formula	space group	case	functional	remark	result
wurtzite GaN	P63mc	Fe on Ga's site next to P on N's site, charge 0, C3v symmetry, local vibrational mode: the highest of 2, 2-fold degenerate, in a phonon gap	r2SCAN meta-GGA	-	fraction of the mode's kinetic energy localized on the defect's P atom 0.74; largest single-atom fractional contribution to the mode kinetic energy among the 3 Ga neighbors 2.21 Å away from the P of the defect 0.08; fraction of the mode's kinetic energy on a Ga atom 2.21 Å from the defect's P atom (2nd largest fraction among 3 such atoms) 0.08; squared amplitude of the normalised mass-weighted eigenvector on a Ga atom 2.21 Å from the defect P, 3rd largest of 3 such values 0.08
beta-Ga2O3	C2/m	S on O's site next to Zn on Ga's site, charge +3, at a 6-fold site of Ga and a 4-fold site of O, C1 but nearly Cs symmetry, local vibrational mode: the highest of 2	r2SCAN meta-GGA	-	mode kinetic energy fraction on O at 1.58 Å from the defect S atom (higher value of 2 such neighbors) 0.44; fraction of the mode's kinetic energy localized on the defect's S atom 0.25; kinetic energy distribution (KED) fraction for the more weakly contributing of 2 O atoms located 1.58 Å from the defect S 0.24
hexagonal germanium dioxide	-	nitrogen substituting for oxygen complexed with hydrogen at an interstitial site, charge 0, C1 symmetry, local vibrational mode: the highest of 3, mainly a stretch of N-H	r2SCAN meta-GGA	-	fraction of the mode's kinetic energy localized on the defect's H atom 0.94; fraction of the mode's kinetic energy localized on the defect's N atom 0.07; angle between the c axis and the displacement of the defect H atom 83 deg
zinc-blende gallium phosphide	F-43m, #216	sulfur substituting for phosphorus complexed with hydrogen at an interstitial site, charge 0, C3v symmetry, local vibrational mode: the highest of 3 found about its light atoms, mainly a stretch of Ga-H	r2SCAN meta-GGA	-	fraction of the mode's kinetic energy localized on the defect's H atom 0.99; angle between ⟨111⟩ and the displacement of the defect H atom 0 deg
wurtzite zinc oxide	-	aluminum substituting for zinc complexed with copper substituting for zinc, charge 0, C1 symmetry, local vibrational mode: the 7th highest of 7, in a phonon gap	r2SCAN meta-GGA	the structure may be metastable in r2SCAN	fraction of the mode's kinetic energy localized on the defect's Al atom 0.30; mode kinetic energy fraction on O at 1.80 Å from the defect Al atom (higher value of 2 such neighbors) 0.16; kinetic energy distribution (KED) fraction for the more weakly contributing of 2 O atoms located 1.80 Å from the defect Al 0.09; fraction of the mode's kinetic energy on one O atom 1.79 Å from the defect Al atom 0.08; fractional contribution to the mode kinetic energy from a Zn atom in the neighbourhood of the defect 0.05; fraction of the mode's kinetic energy on one O atom 1.75 Å from the defect Al atom 0.02
4H-silicon carbide	-	vanadium substituting for silicon complexed with a native carbon interstitial, 4H polytype, charge 0, Cs symmetry, local vibrational mode: the 2nd highest of 3, an asymmetric Si-C-V stretch	r2SCAN meta-GGA	may lie within the host's longitudinal optical band	fraction of the mode's kinetic energy localized on the defect's C atom 0.52; modal kinetic energy fraction (one C at 1.35 Å from the defect C) 0.23; fraction of the mode's kinetic energy on a Si atom 1.74 Å from the defect's C atom 0.15; fraction of the mode's kinetic energy on a V atom 1.86 Å from the defect's C atom 0.02; angle between the c axis and the displacement of the defect C atom 20 deg
zinc-blende aluminum arsenide	F-43m, #216	oxygen substituting for arsenic complexed with oxygen substituting for arsenic, charge +2, C2v symmetry, local vibrational mode: the highest of 10 found about its light atoms, shared by the defect's O and O	r2SCAN meta-GGA	further local modes may be missing	mode kinetic energy fraction on one of the two defect O atoms 0.39; fractional contribution to the mode's kinetic energy from the defect's other oxygen atom 0.39; fraction of the mode's kinetic energy on one Al atom 1.90 Å from the defect O atom 0.09; fractional contribution to the mode's kinetic energy from the largest contributor of 4 aluminum atoms 1.94 Å from the defect's oxygen 0.02; KE(Al)/KE(mode) for Al at 1.94 Å from defect O (2nd highest ratio of 4 such atoms) 0.02; proportion of the vibrational mode's kinetic energy carried by an Al neighbour 1.94 Å away from the O of the defect (3rd greatest share of 4 such neighbours) 0.02
2H-tungsten diselenide	-	nitrogen substituting for selenium complexed with oxygen substituting for selenium, 2H polytype, at the measured lattice, charge -1, C3v symmetry, local vibrational mode: the 4th highest of 5, 2-fold degenerate	r2SCAN meta-GGA	-	fraction of the mode's kinetic energy localized on the defect's O atom 0.95